First-principles data

At the CCSD(T) with measured sublimation enthalpies level, the reaction RuCl2(CO)3(g) + 3/2 O2(g) → Ru(s) + 3 CO2(g) + Cl2(g) shows a reaction enthalpy at 298 K of -5.83 eV.

According to B2GP-PLYP-D3(BJ)//ωB97X-D3(BJ), gaseous AlCl(PH3) (name: chloro(phosphine)aluminium) (remark: not checked against measurements) has a vertical ionization energy of 8.31 eV, an adiabatic ionization energy of 7.47 eV, an adiabatic electron affinity of 0.14 eV and an anion vertical detachment energy of 0.50 eV.

At the PBEsol on r2SCAN geometries level, the coherent twin boundary with (111) as the twin plane in ZnSe (zinc selenide) in F-43m (a rotation twin, under 3% tensile strain along the plane's normal, counting the work against that constant stress) (remark: not checked against measurements) shows a fault energy of 6.5 mJ/m².

According to r2SCAN, antisite Ni on the Al sublattice in Al-Ni compound Al<sub>3</sub>Ni in Pnma (site of multiplicity 4 and symmetry .m.) has a relaxation volume (128-site supercell) of -3.6 Å³ and a Bader charge of the antisite Ni atom of -0.88 e.

At the HSE06-D3(BJ)//r2SCAN+rVV10 level, HfCl4 adsorbed on a full inhibitor layer of butanethiol (bound by BuSH + OH* → C4H9S* + H2O; 5.2 per nm²), less one molecule per cell, on amorphous InGaZnO<sub>4</sub> with 6.9 OH per 100 Å² of surface (1.16 nm² cell) (remark: not checked against measurements; includes a rearrangement of the surface; one patch of a glass that a learned potential made; the slab has a lower form) shows a molecular adsorption energy (negative if bound) of -1.05 eV.

At the r2SCAN+rVV10//rev-vdW-DF2 level, the reaction CH2CHCH* → C2H2* + CH2* on Si-terminated MnP-type RhSi(011) (axes b < a < c) (remark: the same calculation in rev-vdW-DF2 missed its lab check) shows an activation barrier from the adsorbed reactant of 1.77 eV.

According to optB88-vdW//rev-vdW-DF2, HCOOH* → COOH* + H* on Mo(110) precovered with 8.9 Cl/nm² (1.12 nm² cell) (remark: the same calculation in rev-vdW-DF2 missed its lab check on clean surfaces' barriers; the layer rearranges into a higher form than its reference, and a lower one may exist; it binds differently on the clean surface) has an energy of the transition state less that on the clean surface, both relative to the gas of 2.27 eV.

At the r2SCAN on HSE06 geometries level, O on C's site next to a vacancy of Si in 3C-SiC in F-43m (3C polytype, charge -1, spin 1/2, about Cs symmetry, nucleus: O with 3 Si at 1.83 Å, part of the defect, 3.5 Å from the atom with the most spin) (remark: in a test radical the isotropic part was over 25% off the all-electron value) shows an isotropic ¹⁷O hyperfine coupling a of 2.89 MHz and an axial ¹⁷O hyperfine coupling b (A∥ = a + 2b) of -0.28 MHz.

At the transition-state theory on CCSD(T)//PBE0-D3(BJ) level, the gas-phase reaction AlH2(SiH3) → AlH + SiH4 (remark: not checked against measurements) shows a log10 of the high-pressure rate constant in s⁻¹ (200 °C) of -7.8, a log10 of the high-pressure rate constant in s⁻¹ (300 °C) of -4.3 and a log10 of the high-pressure rate constant in s⁻¹ (400 °C) of -1.8.

According to r2SCAN + Boltzmann transport with a constant mean free path, Nb<sub>2</sub>SnC MAX phase in P6<sub>3</sub>/mmc (r2SCAN structure) (remark: this method missed its lab check) has an apparent carrier density from the size of the mean Hall coefficient at 295 K of 3.07 ×10²² cm⁻³ and a Hall mobility at 295 K per nm of mean free path of 1.76 cm²/(V s).

According to PBEsol on rescaled r2SCAN geometries, the F interstitial in Ni<sub>2</sub>Si (nickel silicide) in Pnma (most stable site, F next to 1 Si and 3 Ni, F taken from F2 gas) (remark: not checked against measurements) has a solution energy (without zero-point energy) of 1.30 eV and a solution energy (with zero-point energy from r2SCAN) of 1.33 eV.

At the rev-vdW-DF2 level, the reaction SiHCl* → SiH* + Cl* on Cu(111) (remark: this method missed its lab check) shows an activation barrier from the adsorbed reactant of 0.29 eV.